Calculated properties

At the scalar-relativistic PBE0 level, a two-atom system of uncharged As and Cd in free space (lowest electronic state found, head-on collision, by centre-of-mass energy) (remark: not checked against measurements) shows a distance of closest approach (at 1000 eV) of 0.644 Å and a distance of closest approach (at 3000 eV) of 0.4621 Å.